Simulation summary

Q: What does r2SCAN meta-GGA give for Zn2GeS4 [I-42m]?
A: The bulk modulus is 47 GPa.

Task: estimate the r2SCAN meta-GGA result for Ca3LaFe8As8 [P4/mmm].
Answer: bulk modulus 68 GPa

Q: What does r2SCAN meta-GGA give for InMo3Te3 [P63/m]?
A: The bulk modulus is 37 GPa.

Task: estimate the r2SCAN+rVV10 result for KCo4Ga5 [P4/nmm].
Answer: bulk modulus 38 GPa

Task: estimate the r2SCAN meta-GGA result for Ba2Sc8Mg7Zr16C19 [P-3m1].
Answer: bulk modulus 79 GPa

Task: estimate the r2SCAN meta-GGA result for Ag4V2O7 [C2/c].
Answer: bulk modulus 38 GPa

Task: estimate the r2SCAN+U result for Ba3Cu3Sc3InO12 [I222].
Answer: bulk modulus 131 GPa

Task: estimate the r2SCAN meta-GGA result for MgGa2GeN4 [Pmn21].
Answer: bulk modulus 180 GPa

Task: estimate the r2SCAN meta-GGA result for Ni14RuZn5N4 [P4/m].
Answer: bulk modulus 209 GPa

Q: What does r2SCAN meta-GGA give for WRe2N3 [P4/mmm]?
A: The bulk modulus is 390 GPa.

Q: What does r2SCAN+U give for Ba6La3Cu6Ta3O25 [Cmmm]?
A: The bulk modulus is 147 GPa.

Task: estimate the r2SCAN meta-GGA result for Na8HfSi6O18 [R-3m].
Answer: bulk modulus 111 GPa

Q: What does r2SCAN meta-GGA give for W3Si5B [Cmcm]?
A: The bulk modulus is 248 GPa.

Q: What does r2SCAN+rVV10 give for K2MgSe2 [Ibam]?
A: The bulk modulus is 25 GPa.

Q: What does r2SCAN meta-GGA give for MnGa15As15Se [R3m]?
A: The bulk modulus is 70 GPa.

Q: What does r2SCAN+U give for Sr3FeGaO6 [Cmcm]?
A: The bulk modulus is 124 GPa.

Task: estimate the r2SCAN meta-GGA result for Ti4SiB6 [Cmmm].
Answer: bulk modulus 232 GPa

Q: What does r2SCAN+U give for NiTi(PO4)2 [Pnnm]?
A: The bulk modulus is 103 GPa.

Task: estimate the r2SCAN meta-GGA result for CdPoO3 [R-3].
Answer: bulk modulus 81 GPa

Q: What does r2SCAN meta-GGA give for Ca3AgO [Pm-3m]?
A: The bulk modulus is 53 GPa.

Q: What does r2SCAN+rVV10 give for Ca2BiI [R-3m]?
A: The bulk modulus is 27 GPa.

Task: estimate the r2SCAN+rVV10 result for Rb2Sc6Te9 [P-62m].
Answer: bulk modulus 34 GPa

Task: estimate the r2SCAN meta-GGA result for Ni16CuGa15 [Fm-3m].
Answer: bulk modulus 178 GPa

Task: estimate the r2SCAN meta-GGA result for MgZn4S5 [Imm2].
Answer: bulk modulus 76 GPa

Task: estimate the r2SCAN+rVV10 result for NdCuTe2 [P21/c].
Answer: bulk modulus 56 GPa

Task: estimate the r2SCAN meta-GGA result for Hf3Pd4As4 [Pm].
Answer: bulk modulus 137 GPa

Task: estimate the r2SCAN meta-GGA result for ZrRuB [P-62m].
Answer: bulk modulus 236 GPa

Task: estimate the r2SCAN+rVV10 result for KLiY2Ge2S6 [P21/m].
Answer: bulk modulus 28 GPa

Task: estimate the r2SCAN meta-GGA result for Sc2HfTiIr4 [Immm].
Answer: bulk modulus 205 GPa

Task: estimate the r2SCAN meta-GGA result for Ag3Cl2F2 [P-1].
Answer: bulk modulus 40 GPa

Q: What does r2SCAN meta-GGA give for Ir8Zn4GaSi3 [P4/mmm]?
A: The bulk modulus is 248 GPa.

Q: What does r2SCAN+rVV10 give for Sr2Pa2O7 [Fd-3m]?
A: The bulk modulus is 111 GPa.